Calculated properties

r2SCAN predicts that SnIn2Ni4Ca (space group No. 166) has a theoretical band-gap energy of 0.00 eV.
r2SCAN predicts that CrTi2CN2 (space group No. 42) (at a pressure of 12 GPa) has an atomic volume of 9.1 Å³/atom.
PBEsol gives InHf2N (space group No. 194) an atomic volume of 16.3 Å³/atom.
r2SCAN predicts that Pd6NiZn (space group No. 123) has a magnetic moment per atom of 0.29 μB per atom.